Computed values

## rubidium diuranate [P2_1/c]
r2SCAN results
highest phonon frequency: 875 cm-1
highest longitudinal phonon frequency at gamma: 873 cm-1
mean phonon frequency: 280 cm-1
Debye temperature of the mean phonon frequency: 537 K
widest phonon gap: 116 cm-1
zero point energy: 52.1 meV/atom

## cubic silver(I) oxide
r2SCAN results
remark: may be too low, without LO-TO splitting
highest phonon frequency: 550 cm-1

## LiNdSn [P6_3mc]
r2SCAN results
highest phonon frequency: 403 cm-1
mean phonon frequency: 171 cm-1
Debye temperature of the mean phonon frequency: 329 K
widest phonon gap: 156 cm-1
zero point energy: 31.8 meV/atom
isochoric specific heat at 298 K: 0.256 J/(g K)

## LAO [Imma]
r2SCAN results
highest phonon frequency: 768 cm-1
mean phonon frequency: 374 cm-1
Debye temperature of the mean phonon frequency: 717 K
widest phonon gap: 8 cm-1
zero point energy: 69.5 meV/atom
isochoric specific heat at 298 K: 0.437 J/(g K)

## Mn2VO6 [P4_2/mnm]
r²SCAN+U results
remark: may be too low, without LO-TO splitting
highest phonon frequency: 757 cm-1

## GaCrSbO6 [P4_2nm]
r²SCAN+U results
highest phonon frequency: 794 cm-1
mean phonon frequency: 408 cm-1
Debye temperature of the mean phonon frequency: 783 K
widest phonon gap: 0 cm-1
zero point energy: 75.9 meV/atom
isochoric specific heat at 298 K: 0.475 J/(g K)

## La3VO6 [Cmc21]
r²SCAN+U results
highest phonon frequency: 645 cm-1
highest longitudinal phonon frequency at gamma: 641 cm-1
mean phonon frequency: 280 cm-1
Debye temperature of the mean phonon frequency: 536 K
widest phonon gap: 17 cm-1
zero point energy: 52.0 meV/atom

## Sr2YSbO6 [P2_1/c]
r2SCAN results
highest phonon frequency: 743 cm-1
mean phonon frequency: 312 cm-1
Debye temperature of the mean phonon frequency: 599 K
widest phonon gap: 74 cm-1
zero point energy: 58.1 meV/atom
isochoric specific heat at 298 K: 0.417 J/(g K)

## CaVP4O12 [C2/c]
r²SCAN+U results
highest phonon frequency: 1363 cm-1
highest longitudinal phonon frequency at gamma: 1351 cm-1
mean phonon frequency: 522 cm-1
Debye temperature of the mean phonon frequency: 1001 K
widest phonon gap: 114 cm-1
zero point energy: 97.0 meV/atom

## Ag2CdSiSe2S2 [Fmm2]
r2SCAN results
highest phonon frequency: 498 cm-1
highest longitudinal phonon frequency at gamma: 498 cm-1
mean phonon frequency: 176 cm-1
Debye temperature of the mean phonon frequency: 337 K
widest phonon gap: 73 cm-1
zero point energy: 32.6 meV/atom

## Y4TiSi2O9F6 [Cmcm]
r2SCAN results
highest phonon frequency: 1005 cm-1
highest longitudinal phonon frequency at gamma: 1001 cm-1
mean phonon frequency: 380 cm-1
Debye temperature of the mean phonon frequency: 730 K
widest phonon gap: 79 cm-1
zero point energy: 70.7 meV/atom

## KLuS2 [R-3m]
r2SCAN results
highest phonon frequency: 303 cm-1
highest longitudinal phonon frequency at gamma: 303 cm-1
mean phonon frequency: 173 cm-1
Debye temperature of the mean phonon frequency: 331 K
widest phonon gap: 0 cm-1
zero point energy: 32.1 meV/atom